DFT results

tetragonal PbSi<sub>5</sub>N<sub>8</sub> (I-4) by PET-MAD-S 1.6 (machine-learned potential) => bulk modulus K 241 GPa
rock-salt TiN (Fm-3m) by PBE => bulk modulus K 277 GPa; vs experimental value: bulk modulus 318 GPa (rock-salt)
Li2TaNbO6 (R-3) by PBE => bulk modulus K 143 GPa
monoclinic Mg<sub>2</sub>Cd<sub>2</sub>CaZnSe<sub>6</sub> (Cm) by MACE-MPA-0+D3(BJ) (machine-learned potential) => bulk modulus K 46 GPa
cubic MgAuSn (F-43m), same cell size and shape as MgCuSn by PET-OMAD-S (machine-learned potential) => bulk modulus K 132 GPa
InScO3 (P3m1) by MACE-MPA-0+D3(BJ) (machine-learned potential) => bulk modulus K 73 GPa
trigonal VZrTiN<sub>3</sub> (P3m1) by PET-OMat-S (machine-learned potential) => bulk modulus K 245 GPa
tetragonal InGa<sub>3</sub>Al<sub>2</sub>P<sub>6</sub> (P-4m2) by PET-OMat-S (machine-learned potential) => bulk modulus K 75 GPa